First-principles data

Formula	Space group	System	Method	Root-mean-square displacement of Ca along one axis at 298 K by a learned potential [Å]
CaCd2Ge2	I4/mmm, No. 139	element: Ca	PET-MAD, harmonic, on a structure that the potential relaxed and DFT didn't	0.148